At the BEEF-vdW on rev-vdW-DF2 geometries level, an ordered monolayer of the alcohol C8H18O (R-OH → RO* + ½ H2, R = octyl) on bare Cu(111) surface (remark: this kind of calculation missed its lab check) shows a packing density with the lowest energy per molecule (out of 3.64, 4.55 and 5.21) of 3.64 molecules/nm².
At the PBEsol ΔSCF on HSE06 geometries level, an O atom (bonded to 1 H at 0.96 Å, 1 Ga at 1.85 Å and 1 Zn at 2.16 Å; bonded to the added H; 0.8 Å into the amorphous InGa3Zn2O8 from the interface) at interstitial H (charge +1; 0.7 Å into the amorphous InGa3Zn2O8 from the interface) in a stack of a-Al$_{2}$O$_{3}$-coated a-InGa$_{3}$Zn$_{2}$O$_{8}$ (remark: atoms' shifts narrowly missed their lab check; one small model of the interface; includes a wider rearrangement of the stack) shows a core-level O 1s binding-energy shift (relative to the same atom without the defect) of 1.37 eV, an initial-state part of the O 1s shift (relative to the same atom without the defect) of 0.62 eV and a final-state (screening) part of the O 1s shift (relative to the same atom without the defect) of 0.75 eV.
According to LDA, tetragonal (P42/nmc) HfO2 with Mg on 6.25% of the cation sites and compensating vacancies on 3.12% of the O sites (clamped to the polar phase's (111) plane at 0% biaxial strain, in its own lowest orientation, one quasi-random Hf30Mg2O62 cell) (remark: not checked against measurements; the tetragonal cell is distorted, and is tetragonal only on average) has a mean optical permittivity of 5.03.
At the HSE06 on r²SCAN geometries level, an O atom (bonded to 3 In and 1 Zn; 3.00 Å from the defect) at an O vacancy (charge 0; the missing O was bonded to 3 In and 1 Zn; nearest metals In at 1.8 Å, Zn at 1.8 Å, In at 2.2 Å, In at 2.9 Å and Zn at 3.7 Å) in amorphous In-Ga-Zn-O (In:Ga:Zn = 1:1:2) (remark: such values missed their lab check; a learned potential made the glass) shows a quadrupole coupling C_Q of ¹⁷O of -1.88 MHz.
According to PBEsol, an individual Ru adatom on the (0001) face of ruthenium (remark: the same calculation in r2SCAN+rVV10 missed its lab check on barriers; functionals disagree on its spin) has a hopping diffusion barrier in the easiest direction of 0.582 eV.
According to r2SCAN, Si dangling bond with two N and one O back bonds near the Si(001)/Si$_{2}$N$_{2}$O interface (3.4 Å into the amorphous Si2N2O from interface 2, total charge 0, reaction: Si-H + H2O → Si-OH + H2) (remark: one path at one site in one model; only H's modes are counted; not checked against measurements) has a zero-point correction to the forward barrier (with hydrogen) of -0.163 eV, a zero-point correction to the forward barrier (with deuterium) of -0.116 eV, a zero-point correction to the reverse barrier (with hydrogen) of 0.040 eV, a zero-point correction to the reverse barrier (with deuterium) of 0.029 eV, a zero-point correction to the reaction energy (with hydrogen) of -0.204 eV and a zero-point correction to the reaction energy (with deuterium) of -0.144 eV.
At the r²SCAN+rVV10 level, the etch step *AlF + *NH + HCl(g) → *AlF-Cl + *NH-H (HCl splitting its H-Cl bond over AlF and NH) on AlN(10$\bar{1}$0) surface passivated with one fluorine atom on every top-layer aluminum and one hydrogen atom on every top-layer nitrogen (lateral cell size: 0.93 nm²) shows a change in the cell's outward dipole (with the products adsorbed, from the surface before the step) of -0.10 e Å.
According to PBEsol + Boltzmann transport with a constant relaxation time, LaAuSb (P6$_{3}$/mmc) (r2SCAN lattice parameters and atomic positions) (remark: the same calculation in r2SCAN missed its lab check on Hall coefficients for a constant mean free path; without dispersion, so weakly bound layers or chains may lie too far apart; its Fermi surface is small, so slight doping could change this greatly) has an ordinary weak-field Hall coefficient at 295 K (negative if electron-like) (field along a) of 55.9 ×10⁻¹⁰ m³/C, an ordinary weak-field Hall coefficient at 295 K (negative if electron-like) (field along c) of 114 ×10⁻¹⁰ m³/C and an ordinary weak-field Hall coefficient at 295 K (negative if electron-like) (averaged over directions) of 75.3 ×10⁻¹⁰ m³/C.
According to transition-state theory on optB88-vdW//r²SCAN+rVV10, the reaction Hf(NEtMe)4 → Hf(NEtMe)3* + NEtMe* (with further changes of bonds; Hf(NEtMe)4 = tetrakis(ethylmethylamido)hafnium) on native cobalt oxide, modelled as wurtzite CoO(0001) with 5.7 bridging OH/nm² (1.40 nm² periodic slab, gas held at 10 Pa) (remark: r2SCAN+rVV10 missed its lab check on sticking probabilities; a higher saddle may lie on the way; includes a rearrangement of the surface; this method nearly closes the oxide's gap; with estimated vibrations) has a log10 of the rate constant of the reaction from the adsorbed state in s⁻¹ (250 °C) of 9.2.
At the transition-state theory on r²SCAN+rVV10 level, the reaction N-H* + HfCp2Cl2 → N-Hf(C5H5)2Cl* + HCl (HfCp2Cl2 = dichlorobis(cyclopentadienyl)hafnium) on a-Si$_{3}$N$_{4}$ with 4.3 NH$_{2}$/nm² and 4.3 NH/nm² (1.16 nm² periodic slab, gas held at 10 Pa) (remark: this method missed its lab check on sticking probabilities; its edge-sharing tetrahedra may be unusually reactive; one patch of a glass that a learned potential made; the adsorbed and transition states count from slightly different forms of the surface; the adsorbed by-product has given its proton to another atom; the slab has a lower form) shows a log10 of the net rate per site in s⁻¹, ignoring competing reactions (150 °C) of -4.1, a log10 of the net rate per site in s⁻¹, ignoring competing reactions (250 °C) of -3.1, a log10 of the net rate per site in s⁻¹, ignoring competing reactions (350 °C) of -2.7 and a log10 of the net rate per site in s⁻¹, ignoring competing reactions (450 °C) of -2.5.
According to PBEsol, the band of the Ge-P stretch of PH2 bonded to Ge (mixed with the motion of the slab's own bonds; one mode per cell) at the reacting site after the step PH3(g) → PH2* + H* (at two bonded surface atoms (bare Ge and bare Ge)) on H-terminated Ge(110) (apart from the reaction site) (slab model with a cell area of 1.4 nm²) (remark: not checked against measurements; the product may have lower forms) has an infrared intensity (per cell, field normal to the surface) of 0.9 km/mol.
According to harmonic transition-state theory on optB88-vdW//rev-vdW-DF2, the surface reaction SiH$_{4}$(ad) → SiH$_{3}$(ad) + H(ad) on the Si termination of C54-TiSi$_{2}$(111) in the presence of 7.3 preadsorbed Cl atoms per nm² (periodic surface cell of 1.36 square nanometres) (remark: the same calculation in rev-vdW-DF2 missed its lab check on clean surfaces' barriers; the surface itself rearranges; the layer rearranges into a lower form than its reference; the layer has a lower arrangement that the search missed; counts from the reactant's rearranged layer; the top may be too high, as its layer is in a higher form than the reactant's; may include a further rebuilding of the surface) has a log10 of the forward rate constant in s⁻¹ (200 °C) of 3.7, a log10 of the forward rate constant in s⁻¹ (300 °C) of 4.9 and a log10 of the forward rate constant in s⁻¹ (400 °C) of 5.8.
At the r²SCAN+rVV10 level, the 180° domain boundary on (21$\bar{3}$0) in wurtzite InN (array of kinks spaced 2.5 cells apart on an IDB*, wall moves as the kinks move, +2% equibiaxial strain in the (0001) plane) (remark: not checked against measurements; one structure has almost no gap; small changes of the gap are unreliable) shows a computed band gap (of a single domain, on the supercell's k-mesh) of 0.12 eV, a computed band gap (with the walls, on the supercell's k-mesh) of 0.01 eV, a valence band edge relative to a single domain's of 0.08 eV and a conduction band edge relative to a single domain's of -0.02 eV.
According to HSE06, interstitial Si in diamond cubic Si (Fd-3m) (in its lowest form at each charge) has a change in formation energy at a hydrostatic volume change of -1.5% (charge 0) of 115 meV, a change in formation energy at a hydrostatic volume change of +1.5% (charge 0) of -114 meV, a change in formation energy at -2% biaxial strain in the (001) plane in the most favourable orientation (charge 0) of 142 meV, a change in formation energy at +2% biaxial strain in the (001) plane in the most favourable orientation (charge 0) of -262 meV, a change in formation energy at -1% strain under uniaxial stress along [110] in the most favourable orientation (charge 0) of -4 meV and a change in formation energy at +1% strain under uniaxial stress along [110] in the most favourable orientation (charge 0) of -118 meV.
At the transition-state theory on ωB97M-V//r²SCAN+rVV10 level, the reaction C8H17S* + H* → OctSH at a full inhibitor layer of 1-octanethiol (bound by OctSH + OH* → C8H17S* + H2O; 4.5 per nm²) on amorphous Al2O3 with 7.2 OH per nm² (1.11 nm² cell) (remark: r2SCAN+rVV10 missed its lab check on layers' densities and losses; one patch of a glass that a learned potential made; the saddle may be that of another motion; the slab has a lower form) shows a Arrhenius activation energy of the forward reaction (250 °C) of 1.13 eV, a log10 of the rate constant of the forward reaction in s⁻¹ (250 °C) of 2.8 and a log10 of the reverse rate constant in s⁻¹ (250 °C) of 8.8.
According to HSE06-D3(BJ)//r²SCAN+rVV10, the reaction O-H* + AlMe2(OiPr) → O-AlMe(OiPr)* + CH4 (AlMe2(OiPr) = isopropoxodimethylaluminium) at a full inhibitor layer of bis(dimethylamino)dimethylsilane (bound by SiMe2(NMe2)2 + H* → SiC4H12N* + C2H7N; 2.1 per nm²), less one molecule per cell, on amorphous SiO2 with 4.1 OH per nm² (1.45 nm² cell) (remark: not checked against measurements; one patch of a glass that a learned potential made; the reference layer relaxed to a lower form; the slab has a lower form) has a transition-state energy (relative to the separated reactants) of -0.44 eV, an activation barrier (from the adsorbed state) of 1.16 eV, a shift of the transition-state energy by the inhibitor (inhibited less uninhibited surface, each at its best site) of 0.68 eV, a reaction energy (from the separated reactants to the adsorbed products) of -1.86 eV and a reaction energy (from the separated reactants to the separated products) of -1.75 eV.
According to r²SCAN+rVV10, the reaction SiH2* → SiH* + H* (decomposition of an adsorbed fragment; the group's H moves to a surface Si atom that is bonded to its site) bridging neighbouring atoms of two dimers in one row (Si and Si) on otherwise clean silicon(001)-2×1 with one carbon atom in the nearest like top site not bonded to the site (2.36 nm² simulation cell) (remark: not checked against measurements) has a reaction energy (to the product, at the best site found) of -0.50 eV.
According to HSE06, a Mn substitutional on Ti in anatase TiO$_{2}$ (ground-state structure at each charge state q) (remark: the supercell may bias an open shell's anisotropy; a doubtful electronic state; not checked against measurements) has a change in formation energy at a hydrostatic volume change of -1.5% (charge -1, Fermi level at the valence band top) of 28 meV and a change in formation energy at -1% strain under uniaxial stress along [100] (charge -1, Fermi level at the valence band top) of 26 meV.
According to LC-ωPBE + transition-state theory with a kT/h prefactor, a near-interface Si dangling bond with two O and one Si back-bonds at SiO$_{2}$ on Si(001) (model 2) (0.9 Å into the amorphous SiO2 from interface 1, total charge 0, reaction: Si• + H2 → Si-H + H) (remark: one path at one site in one model; an end point may not be fully relaxed; the same calculation in HSE06 missed its lab check) has a log10 of the zero-point-corrected forward rate per second (at 125 °C) of 3.7 and a log10 of the zero-point-corrected forward rate per second (at 400 °C) of 7.7.
At the B3LYP-D4/C-PCM with no outer waters level, [Fe(C$_{2}$H$_{6}$O$_{2}$)(H$_{2}$O)$_{4}$]³⁺ in aqueous solution (octahedral, sextet, ligand bound by 2 alcohol OH, protonated at coordinated alcohol O ×2; ligand, in any protonation state: ethylene glycol) shows a O-H bond length of the most positive H of 0.975 Å, a zero-point energy of 490.6 kJ/mol and a coordination number of Fe of 6.
At the rev-vdW-DF2 level, the elementary step NH$_{3}$(ads) + F(ads) → NH$_{2}$(ads) + HF(ads) on θ-CuAl$_{2}$(001) with Al termination (remark: not checked against measurements) shows a reaction energy (each species adsorbed separately) of 1.21 eV.
According to RPBE on rescaled r²SCAN geometries, interstitial O in ScAl (Pm-3m) (most stable site, O next to 2 Al and 4 Sc, O taken from O2 gas) (remark: not checked against measurements) has a solution energy (without zero-point energy) of -4.09 eV and a solution energy (with zero-point energy from r2SCAN) of -4.07 eV.
At the r2SCAN level, an O atom (bonded to 1 In and 2 Ga; 3.15 Å from the defect) at interstitial H (charge -1; as a hydroxyl; nearest metals Ga at 2.4 Å, Zn at 2.5 Å, Zn at 2.5 Å, In at 2.6 Å and In at 3.1 Å) in amorphous InGaZnO4 of low density (5.24 g/cm³) (remark: such values missed their lab check; a learned potential made the glass; metals trap two of the electrons, and in HSE06 such forms are almost never as stable as charge +1; includes a lasting rearrangement of the glass) shows a quadrupole coupling C_Q of ¹⁷O of 4.31 MHz and a field-gradient asymmetry η of 0.55.
At the HSE06 on r²SCAN geometries level, an O atom (bonded to 1 Ga and 3 Zn; 3.53 Å from the defect) at interstitial H (charge -1; as a hydroxyl; nearest metals Zn at 2.2 Å, Ga at 2.3 Å, Zn at 2.5 Å, Zn at 2.6 Å and Zn at 2.7 Å) in Ga-Zn-O in the amorphous phase (Ga:Zn at. ratio 1:5) (remark: such values missed their lab check; a learned potential made the glass; metals trap two of the electrons, and in HSE06 such forms are almost never as stable as charge +1; includes a lasting rearrangement of the glass) shows a quadrupole coupling C_Q of ¹⁷O of -3.02 MHz.
According to rev-vdW-DF2, the reaction N2H4* → 2 NH2* on Mo(110) precovered with 1.7 PhEt per nm² (1.75 nm² cell, PhEt: ethylbenzene) (remark: this method missed its lab check on clean surfaces' barriers; the search may have missed a lower arrangement of the layer; the clean surface's cell may differ in width) has an energy of the transition state less that on the clean surface, both relative to the gas of 0.45 eV.
According to BEEF-vdW on rev-vdW-DF2 geometries, an ordered monolayer of the thiol C8H18S (R-SH → RS* + ½ H2, R = octyl) on bare W(110) surface (4.72 molecules/nm², 1 per cell) (remark: not checked against measurements) has a reaction energy per molecule (from the uncoated surface and the gas, negative if favourable) of -2.53 eV and a work function of the uncoated surface of 5.07 eV.
At the ωB97M-V//ωB97X-D3(BJ) level, removal of one neutral iodine atom from CFCl$_{2}$I⁺ in vacuum to leave CFCl$_{2}$⁺ (remark: not checked against measurements) shows a dissociation energy at 0 K of 0.03 eV.
At the rev-vdW-DF2 level, CHOH* → HCO* + H* on the Sc/Si-terminated ScSi(010) surface (lattice constants c < a < b) (remark: not checked against measurements; the program warned about an electronic state) shows a reaction energy (each species adsorbed separately) of -1.37 eV.
At the r2SCAN level, a defect pair of a N substitutional on O and an O-site vacancy in baddeleyite-type HfO$_{2}$ (charge -1, on the O site with 4 Hf at 2.14 to 2.25 Å, atom: N with 4 Hf at 2.08 to 2.19 Å and 2 O at 2.56 to 2.68 Å, part of the defect) shows a Bader charge of N (ground state) of -1.73 e.
According to ωB97M-V/SMD//B3LYP-D4, the aqueous cleavage of the Si-C bond of Si(OH)3-C2H5 (a cluster model of a low-k film, as made or after a plasma) by HF (extra explicit waters: 3, etchant: 1 M, mechanism: associative) (remark: this method missed its lab check; the change with temperature is unreliable) has a Gibbs energy barrier at 80 °C (largest rise from the reactants or any minimum reached first) of 172.2 kJ/mol and a log10 of the Eyring rate per bond in s⁻¹ (80 °C, 1 mol/L of etchant) of -12.6.
At the r²SCAN with HSE06 band edges + a polaron self-interaction correction level, a Bi substitutional on Hf in hafnon (HfSiO$_{4}$) (best-case growth conditions for incorporation, μ_Bi = -1.9 eV and μ_Hf = -9.45 eV with the elemental standard states as zero) (remark: not checked against measurements) shows a formation energy with Fermi level at valence band top (charge 0) of 2.14 eV.
According to r²SCAN with HSE06 band edges, a Pt substitutional on Zr in m-ZrO$_{2}$ (remark: spin-orbit coupling matters here, and is left out; less sure for a partly filled d or f shell; the host's gap may be too narrow) has a transition level above valence band (+1/0) of 1.04 eV, a transition level below conduction band (+1/0) of 4.17 eV, a transition level above valence band (0/-2) of 2.94 eV and a transition level below conduction band (0/-2) of 2.27 eV.